Ti5AlPb2 in I4/mcm, No. 140 | DFT-PBEsol | volume: 18 Å³ per atom
ordered CdS0.4Te0.6 in Imm2, No. 44 | DFT (r2SCAN) | formation energy: -0.6 eV per atom
Cs2NaMnH6 in P-3m1, No. 164, neutral vacant Mn site, cell size N_atoms = 60 | DFT-PBEsol | net spin moment of the cell: 13 μB | largest spin moment on one atom: 2.401 μB
KNaCu2Te2 in P-3m1, No. 164, (11-20) surface, t_film = 11.0 Å | PBEsol+D3(BJ) | electron affinity: 2.9 eV
Ti4WN5 in Fmmm, No. 69 | DFT-PBEsol | density of states within about 0.4 eV of the Fermi level: 0.448 states/eV per atom
TaNb3C2N2 in P-6m2, No. 187, neutral O interstitial defect, cell size N_atoms = 32 | DFT-PBEsol | density of states within about 0.4 eV of the Fermi level: 0.347 states/eV per atom
Nb2Pt2Ag3Pd5 in Cm, No. 8 | HSEsol | volume: 15 Å³ per atom
Hf2RuRh in P4/mmm, No. 123 | MACE-MPA-0 (machine-learned potential) | volume: 17 Å³ per atom
La12Y3In in P4/mmm, No. 123, neutral vacant La site (site 4 of 5), relative to the pure elements, supercell of 32 atoms | hybrid DFT (HSE06) (remark: doubtful: it includes the strain energy of another functional's geometry) | formation energy: 1.6 eV
CoIn2 in I4/mcm, No. 140, (101) surface, t_film = 6.3 Å | hybrid DFT (HSE06) | density of states within about 0.2 eV of the Fermi level: 0.301 states/eV per atom | spin polarisation near the Fermi level: 15.27 %
Ti2Ta2Ru3Cu in R3m, neutral Ti vacancy (next to 3 Cu and 5 Ru), 32-atom cell | EV93 | density of states within about 0.4 eV of the Fermi level: 0.530 states/eV per atom
CdMgZn4Te6 in Cm, No. 8 | SevenNet-l3i5+D3(BJ) (machine-learned potential) | transverse speed of sound in a polycrystal: 1.660 km/s | elastic Debye temperature: 178.5 K
BaMgAg in P4/nmm | SevenNet-l3i5 (machine-learned potential) (remark: without LO-TO splitting) | highest zone-center phonon frequency: 177 cm⁻¹
YSc3Ni4 in R-3m, No. 166, (10-10) surface, t_film = 5.1 Å | hybrid DFT (HSE06) | density of states within about 0.2 eV of the Fermi level: 0.561 states/eV per atom
MnP-type zirconium monotelluride in Pnma, No. 62 | SevenNet-0 (machine-learned potential) | formation energy: -0.9 eV per atom
MnNiSn in F-43m | DFT (LDA) | density of states within about 0.4 eV of the Fermi level: 0.628 states/eV per atom | spin polarisation near the Fermi level: 0.58 % | largest spin moment on one atom: 3.587 μB
Ge9Si2C in P3m1, neutral Ge vacancy (site 2 of 9), 48-atom cell, from the pure elements | BEEF-vdW (remark: doubtful: it includes the strain energy of another functional's geometry) | formation energy: 2.3 eV
L12 AuCu3 in Pm-3m, Ir substituting for Cu, 1 in 24 | DFT (r2SCAN) (remark: doubtful) | substitution energy: 0.7 eV
IrRhZnSn in F-43m, No. 216 | DFT (r2SCAN) | volume: 15 Å³ per atom
Ba5Ca in P4/mmm, No. 123, neutral interstitial Ca, Ca-rich limit, 24-atom supercell | PET-MAD-S 1.6 (machine-learned potential) | formation energy: 1.5 eV
RhAsS in Pca2_1, No. 29, (010) surface, t_film = 11.5 Å | TASK | electron affinity: 4.3 eV
K2LiRhF6 in Fm-3m, No. 225 | DFT (r2SCAN) (remark: doubtful) | hole mass (harmonic mean over directions): 4.965 m_e
TaCu2Al in P4/mmm, No. 123 | hybrid DFT (HSE06) (remark: doubtful: it includes the strain energy of another functional's geometry) | formation energy: -0.1 eV per atom
In3Al2P4Sb in Cm, No. 8, neutral vacant In site (site 3 of 3), relative to the pure elements, supercell of 30 atoms | DFT (r2SCAN) | formation energy: 4.4 eV